Simulation summary

1. nitrogen-containing [1-10] symmetric tilt boundary Σ11(332) in bcc molybdenum, interstitial, 1.07 solute atoms/nm²: r²SCAN shortest N-Mo distance 2.08 Å, Bader charge of the N solute -1.52 e, expansion normal to the boundary, relative to the clean one 0.03 Å